DFT results

With r²SCAN, we obtain for a Ga atom (with a share of the trapped electrons; neighbours O at 1.88, 1.90 and 1.96 Å; nearest metal In at 2.71 Å; 1.75 Å from the defect) at an O vacancy with one H 2.7 Å away (charge -1; as H on metal; the missing O was bonded to 2 In and 1 Ga; the metals nearest to the vacant site are In at 1.5 Å, Ga at 1.7 Å, In at 2.9 Å, Zn at 3.2 Å and In at 3.3 Å) in a-In–Ga–Zn–O with cation ratio In:Ga:Zn = 3:1:1 (remark: such values missed their lab check; a learned potential made the glass; metals trap two of the electrons, and in HSE06 such forms are almost never as stable as charge +1; includes a lasting rearrangement of the glass) a quadrupole coupling C_Q of ⁷¹Ga of -10.1 MHz and a field-gradient asymmetry η of 0.23.
With r²SCAN+rVV10, we obtain for free-standing GeO₂ in the rutile structure (P42/mnm, (001) slab, thickness = 10 cation layers) (2×2 slab model with a 78 Å² cross section, 4 HF added to each of its two faces) (remark: not checked against measurements) a mean bond length of OH bound to 1 cation (at the surface) of 1.75 Å, a mean Bader charge of OH bound to 1 cation (at the surface) of -0.55 e, a mean bond length of OH bound to 2 cations (at the surface) of 1.94 Å and a mean Bader charge of OH bound to 2 cations (at the surface) of -0.61 e.
Calculations on B on C's site next to a vacancy of Si in 4H-SiC in P63mc (on the hexagonal site of Si and the quasi-cubic site of C, net spin 2 μB at charge -1 and 1 μB at charge -2) with r²SCAN (remark: the same atoms are lower as another defect; such values missed their lab check) yield a relaxation energy (charge -1, from the geometry of charge -2) of 0.31 eV, a Huang Rhys factor (charge -1, from the geometry of charge -2) of 4.6, an effective phonon energy (charge -1, along the -1/-2 configuration coordinate) of 56 meV, a relaxation energy (charge -2, from the geometry of charge -1) of 0.31 eV, a Huang Rhys factor (charge -2, from the geometry of charge -1) of 4.4 and an effective phonon energy (charge -2, along the -1/-2 configuration coordinate) of 59 meV.
With r²SCAN, we obtain for a complex of Li replacing Ga and a F interstitial in hexagonal GaN (N↑ − N↓ equivalent to 1 μB at q = -2 and 0 μB at q = -3) (remark: the pair isn't bound at some charges; the carrier changes its orbital on the way; such barriers missed their lab check, and real ones can be far lower) a classical capture barrier from the configuration-coordinate curves (electron capture at charge -2) of 0.06 eV, a Marcus capture barrier (electron capture at charge -2) of 0.03 eV and a Marcus capture barrier (hole capture at charge -3) of 0.29 eV.